First-principles data

Formula	Space group	Case	Method	Formation energy from the elements [eV per atom]
GaGe3N5	Pm, #6	spin-paired calculation	r2SCAN	-0.19
Ba2PdMoTe4	P1, #1	spin-paired calculation	r2SCAN	-1.15
NiNb2N4	Immm, #71	-	r2SCAN	-0.54
K3SrF5	P2_1/m, #11	-	r2SCAN	-3.33
Tl2MoSe4	Pma2, #28	-	r2SCAN	-0.48
Ir2O2F3	Imm2	-	r2SCAN	-1.23
LaCr3	P4/nmm, #129	-	r2SCAN	0.05
Mg2BeSi3N6	Pna21	-	r2SCAN	-1.34
KLaNiN2	P2/m, #10	-	r2SCAN	-0.64
Cu2Sc3S3	I4/mmm, #139	-	r2SCAN	-1.43
LaFeSnO5	P2_12_12_1, #19	-	r2SCAN+U+rVV10	-2.46
Ag22Cd17S8	P-4m2	-	r2SCAN+rVV10	-0.28
Bi2NiO5	Pbam, #55	-	r2SCAN+U+rVV10	-1.10
Cs4MnCl6	R-3c, #167	-	r2SCAN+U+rVV10	-2.13
MgIn2GeO6	R3, #146	-	r2SCAN+U	-2.12
Nb2Ni3P4	P2_1/m, #11	-	r2SCAN+rVV10	-0.77
Sc3AlTe6	Cm, #8	spin-paired calculation	r2SCAN+rVV10	-1.22
magnesium tantalate (MgTa2O6)	Pbcn, #60	-	r2SCAN+rVV10	-3.18
MnAl2Sn	P4/nmm	-	r2SCAN	-0.14
Cu5MnRh6O13	P-6m2, #187	-	r2SCAN+U	-0.98
Y3Ni2Al3O12	Ia-3d	-	r2SCAN	-2.90
Pd2TiO6	Cmmm, #65	-	r2SCANh	-1.35
Ca2AlVO6	Cc, #9	-	r2SCANh	-3.12
Ti3VN5	Cm	-	PBEsol	-1.51